Computed values

1. tetragonal CsO2, at 4 GPa: DFT-LDA density of states within about 0.2 eV of the Fermi energy 1.906 states/eV per atom, average vF 1.251 10⁵ m/s
2. CsCl-type SiRu: AM05 density of states within about 0.2 eV of the Fermi energy 0.114 states/eV per atom
3. AgZn [P4/mmm]: LDA+SOC density of states within about 0.2 eV of the Fermi energy 0.240 states/eV per atom, average vF 14.34 10⁵ m/s
4. D022 NbAl3, +2.4% uniaxial strain along [001]: GGA-PBEsol density of states within about 0.2 eV of the Fermi energy 0.141 states/eV per atom, strain energy Es 7.166 meV per atom, σ (uniaxial, tension positive) 6.210 GPa
5. orthorhombic tantalum rhenium molybdenum phosphide TaReMo2P4 [Pmm2], -1% biaxial strain in the (001) plane: GGA-PBEsol density of states within about 0.2 eV of the Fermi energy 0.357 states/eV per atom
6. monoclinic NbMoIr3Co3 intermetallic [Pm]: optB88-vdW density of states within about 0.2 eV of the Fermi energy 0.771 states/eV per atom, DOS spin polarization near EF 10.89 %, highest spin magnetic moment among all atomic sites 0.511 μ_B
7. 1T-PtTe2: r²SCAN density of states within about 0.2 eV of the Fermi energy 0.391 states/eV per atom
8. tantalum tin sulfide TaSnS4, isolated sheet: GGA-PBEsol density of states within about 0.2 eV of the Fermi energy 0.414 states/eV per atom
9. B2 RuTi [Pm-3m]: GGA-PBEsol density of states within about 0.2 eV of the Fermi energy 0.253 states/eV per atom, average vF 7.108 10⁵ m/s
10. rhombohedral C1 Ga1 Ge1 Nb1 [R3m]: RPBE density of states within about 0.2 eV of the Fermi energy 0.432 states/eV per atom, average vF 6.072 10⁵ m/s
11. trigonal ordered ReS0.5Se1.5 [P3m1]: DFT-LDA density of states within about 0.2 eV of the Fermi energy 0.665 states/eV per atom
12. hexagonal titanium nitride TiN [P6_3/mmc], on the lattice of ZrN: vdW-DF-C09 density of states within about 0.2 eV of the Fermi energy 0.493 states/eV per atom
13. CsCl-type AlCo: GGA-PBEsol density of states within about 0.2 eV of the Fermi energy 0.500 states/eV per atom, average vF 3.054 10⁵ m/s
14. B2NSb [P-3m1]: rev-vdW-DF2 density of states within about 0.2 eV of the Fermi energy 0.241 states/eV per atom
15. orthorhombic C2 Hf1 N2 Zr3 [Pmm2]: GGA-PBE density of states within about 0.2 eV of the Fermi energy 0.195 states/eV per atom
16. trigonal Nb1 S3 Se1 W1 [P3m1]: PBE+D3(BJ) (remark: doubtful: the average over energy may be far from the value at the Fermi level itself, and can even change the other way) density of states within about 0.2 eV of the Fermi energy 0.451 states/eV per atom
17. monoclinic zirconium tungsten nitride ZrWN [Cm], on the lattice of TiWN: r²SCAN density of states within about 0.2 eV of the Fermi energy 0.276 states/eV per atom
18. monoclinic platinum palladium nickel silicide PtPd2NiSi4 [Pm], -1.5% biaxial strain in the (001) plane: r²SCAN density of states within about 0.2 eV of the Fermi energy 0.294 states/eV per atom
19. rhombohedral potassium rubidium chromium oxide KRbCr2O3 [R-3m], at 3 GPa: GGA-PBE density of states within about 0.2 eV of the Fermi energy 0.748 states/eV per atom, DOS spin polarization near EF 55.47 %
20. tetragonal Ni4CuAl5 intermetallic [P4/m]: DFT-LDA (remark: doubtful: the average over energy may be far from the value at the Fermi level itself, and can even change the other way) density of states within about 0.2 eV of the Fermi energy 0.336 states/eV per atom
21. Ta [Im-3m], at 4 GPa: GGA-PBEsol density of states within about 0.2 eV of the Fermi energy 1.280 states/eV per atom, average vF 6.287 10⁵ m/s, melting temperature 3270 K; vs experiment: Ta (body-centered, Im-3m) at ambient pressure: melting point 3300 K (approximate value)
22. NiSi2 [Fm-3m], +2% biaxial strain in the (111) plane: GGA-PBE density of states within about 0.2 eV of the Fermi energy 0.317 states/eV per atom, average vF 6.751 10⁵ m/s, average of the two in-plane principal stresses (tension taken as positive) 4.703 GPa
23. trigonal S1 Se1 Sn2 Te2 [P3m1]: revPBE density of states within about 0.2 eV of the Fermi energy 0.379 states/eV per atom
24. GeTiN2 [R-3m], at 15 GPa: WC (remark: doubtful) density of states within about 0.2 eV of the Fermi energy 0.207 states/eV per atom
25. cubic ScHfCo4 intermetallic [F-43m]: rev-vdW-DF2 density of states within about 0.2 eV of the Fermi energy 1.091 states/eV per atom
26. tetragonal strontium aluminum lead oxide SrAl2PbO6 [P4/mmm], at 12 GPa: GGA-PBEsol density of states within about 0.2 eV of the Fermi energy 0.456 states/eV per atom
27. orthorhombic B1 C1 Co1 Cu1 [Amm2]: DFT-LDA density of states within about 0.2 eV of the Fermi energy 0.523 states/eV per atom, average vF 2.709 10⁵ m/s
28. delta-WN [P-6m2], +3% biaxial strain in the (0001) plane: r²SCAN density of states within about 0.2 eV of the Fermi energy 0.515 states/eV per atom, average vF 6.846 10⁵ m/s
29. rhombohedral Co3PdPt3 intermetallic [R3]: LAK density of states within about 0.2 eV of the Fermi energy 0.563 states/eV per atom, DOS spin polarization near EF -55.85 %, highest spin magnetic moment among all atomic sites 2.197 μ_B
30. hexagonal tin sulfide SnS [P6_3mc]: DFT-LDA density of states within about 0.2 eV of the Fermi energy 0.086 states/eV per atom
31. orthorhombic ordered Hf0.5Ti0.5Se2 [Cmmm]: MS2 density of states within about 0.2 eV of the Fermi energy 0.098 states/eV per atom
32. cubic CuZr intermetallic [Pm-3m]: r²SCAN density of states within about 0.2 eV of the Fermi energy 0.589 states/eV per atom, average vF 4.359 10⁵ m/s, DOS spin polarization near EF -4.09 %, highest spin magnetic moment among all atomic sites 0.395 μ_B, energy difference ΔE with respect to the Cm phase 27.64 meV per atom